1. Fe<sub>5</sub>Co<sub>4</sub>Ni (space group P4/mmm), (110) surface plane, 7.9 Å film: PBEsol surface energy 2.52 J/m²
2. InGa3P2As2 (space group Pmm2), neutral P vacancy (next to 2 Ga and 2 In), under +1% of biaxial strain in the (001) plane ({001} on the underlying tetragonal axes), 32-atom cell: PBEsol (remark: doubtful) net spin moment of the cell 0.292 μB, largest spin moment on one atom 0.034 μB
3. trigonal S2 Sc1 Se2 V1 (space group P3m1), N dopant on a S site (N_S) (next to 3 V), 1 in 8: HSE06 net spin moment of the cell 4.639 μB, largest spin moment on one atom 1.063 μB
4. MgZn<sub>3</sub>O<sub>4</sub> (space group Pm), substitutional N on the O site (NO) (site 4 of 8), 6.25% N: PBE lattice constant a 5.664 Å, lattice constant b 3.288 Å, lattice constant c 10.59 Å, mean distance from the doped site to its 4 nearest neighbours 1.963 Å, change in volume per atom -0.119 %
5. Nb<sub>2</sub>SC (space group Imm2), (010) surface plane, 9.5 Å film: BLYP work function 3.84 eV
6. Pb<sub>3</sub>STe<sub>2</sub> (space group P-3m1), (10-10) surface plane, 15.6 Å film: PBEsol ionization potential 4.59 eV
7. BiIn<sub>2</sub>SbTe<sub>6</sub> (space group Cm), atomically thin sheet, 2 layers: PBE+D3(BJ) (remark: doubtful) work function 5.05 eV
8. SnSi<sub>2</sub>CGe<sub>2</sub> (space group Imm2): PET-OMat-S (machine-learned potential) elastic Debye temperature 418.8 K
9. CsRbSb2O6 (space group Fm-3m): PBEsol (remark: doubtful) density of states within about 0.4 eV of the Fermi level 0.160 states/eV per atom
10. Cd4HgTe5 (space group Imm2): MACE-MPA-0+D3(BJ) (machine-learned potential) lowest optical phonon at the zone centre (negative if imaginary) 21.18 cm⁻¹
11. Ge2SeTe (space group Cm), (010) surface, 4.0 Å film: r²SCAN surface energy 0.23 J/m²
12. W<sub>2</sub>MoSi<sub>6</sub> (space group C2/m), (100) surface plane, 3.9 Å film: PBEsol (remark: doubtful: it includes the strain energy of another functional's geometry) surface energy 2.75 J/m²
13. RhSi (space group P21/c), (010) surface, 4.6 Å film: PBE mean distance to the nearest neighbour 2.352 Å, distance between the film's outermost nuclei 2.465 Å, shortest distance between two atoms 2.352 Å
14. TaNbTiSi<sub>6</sub> (space group P2), substitutional In on the Si site (InSi) (next to 1 Nb, 5 Si, 1 Ta and 3 Ti), 1 in 24: PBE substitution energy 1.85 eV
15. GeSi2N4 (space group P21/m), neutral Ge vacancy, 28-atom cell: PBEsol (remark: doubtful: the moment doesn't fit the electron count, so bands are partly filled on this k-mesh) net spin moment of the cell 3.751 μB, largest spin moment on one atom 0.357 μB
16. Si6GeC3Sn2 (space group Cm): r²SCAN volume 17.4 Å³ per atom
17. In3AsSb2 (space group Cm), Se substituting for As, 1 in 5: PET-OMat-S (machine-learned potential) substitution energy -0.48 eV
18. PbFCl-type BaFCl, (100) surface plane, 4.4 Å film: rev-vdW-DF2 ionization potential 7.56 eV
19. NaTlIn<sub>2</sub>C<sub>2</sub> (space group P-6m2), substitutional Zn on the Tl site (ZnTl), 1 in 4: PBEsol density of states within about 0.4 eV of the Fermi level 0.278 states/eV per atom
20. AgGaSbCl (space group R3m), (11-20) surface, 8.7 Å film: LDA calculated band gap 1.38 eV
21. NbW<sub>3</sub>S<sub>2</sub>Se<sub>6</sub> (space group P1): PBE+D3(BJ) (remark: doubtful) density of states within about 0.4 eV of the Fermi level 0.272 states/eV per atom
22. β-Ga2O3 (space group C2/m), (100) surface, 12.1 Å film: RPBE (remark: doubtful: it includes the strain energy of another functional's geometry) surface energy 0.39 J/m²
23. CaMgSi (space group Pnma), neutral vacant Si site (VSi), 24-atom cell, from the pure elements: optB88-vdW (remark: doubtful: it includes the strain energy of another functional's geometry) defect formation energy 2.43 eV
24. Co3Si (space group P63/mmc): PET-MAD-S 1.6 (machine-learned potential) volume 10.1 Å³ per atom
25. KCaCO<sub>3</sub>F (space group P-6m2), (11-20) surface plane, 10.2 Å film: PBE+D3(BJ) ionization potential 5.56 eV
26. Ga<sub>3</sub>B<sub>2</sub>As<sub>4</sub>Sb (space group R3m), (11-20) surface plane, 5.8 Å film: PBE surface energy 0.30 J/m²
27. HfZrS<sub>4</sub> (space group I-4m2), (100) surface plane, 7.6 Å film: MACE-MPA-0 (machine-learned potential) surface energy 0.33 J/m²
28. W<sub>2</sub>GeSi<sub>3</sub> (space group Amm2), substitutional Bi on the Ge site (BiGe), 25% Bi: PBE density of states within about 0.4 eV of the Fermi level 0.192 states/eV per atom
29. RuCuAl2 (space group Cmme), (110) surface, 8.6 Å film: PBE work function 4.64 eV
30. Ag, (001) film, about 12 Å thick, with Au for the outermost Ag: LDA work function 5.45 eV
31. TiTaNbO<sub>6</sub> (space group C2/m), neutral Ta antisite on the Ti site (TaTi), 36-atom cell: r²SCAN density of states within about 0.4 eV of the Fermi level 0.234 states/eV per atom
32. Pt2Al3 (space group P-3m1), (10-10) surface, 7.3 Å film: LDA (remark: doubtful: it includes the strain energy of another functional's geometry) surface energy 2.32 J/m²